HSEsol gives Cu3AsSe4 in P-43m, no. 215 (at 1.5 GPa) a calculated band gap of 0.00 eV. In the lab, Cu3AsSe4 (I-42m) at ambient pressure shows a band gap of 0.88 eV (298 K).

HISS predicts that HgIn4Sb4Se in R3m, no. 160 (on the lattice of HgIn4As4Se) has a calculated band gap of 0.61 eV.

HSE06 predicts that KPtO6I in P312, no. 149 has a calculated band gap of 3.88 eV.

AM05 predicts that half-Heusler ZrCoBi (-1% uniaxial strain along [110]) has a calculated band gap of 0.99 eV.

HSE06 gives YMoGe in P4/nmm, no. 129 (on the lattice of YTaGe) a calculated band gap of 0.00 eV.

PBEsol gives LiMoCl6 in R-3, no. 148 a calculated band gap of 0.00 eV.

PBEsol predicts that kesterite MgCu2SnSe4 (+4.5% shear strain between [110] and [001]) has a calculated band gap of 0.00 eV.

PBEsol predicts that InAl2NSb2 in Imm2, no. 44 has a calculated band gap of 0.00 eV.

HSE06 gives Heusler Pd2InMg a calculated band gap of 0.00 eV.

PBEsol predicts that ScGaAlN3 in I4mm, no. 107 (at 2.5 GPa) has a calculated band gap of 0.68 eV.

HSE06 gives NaYRuH6 in F-43m a calculated band gap of 3.95 eV.

r²SCAN gives Zr3GeO8 in Pmmm a calculated band gap of 1.97 eV.

r²SCAN predicts that Ba2AgN in R3m has a calculated band gap of 0.71 eV.

HSE06 predicts that Ge3SnTe4 in I-42m (on the lattice of Cd3SnTe4) has a calculated band gap of 0.00 eV.

optB88-vdW gives Cd3Hg2Se5 in R3m, no. 160 a calculated band gap of 0.00 eV.

DD-RSH-CAM predicts that Sn2PtS3Se3 in Cm, no. 8 (at 1 GPa) has a calculated band gap of 1.45 eV.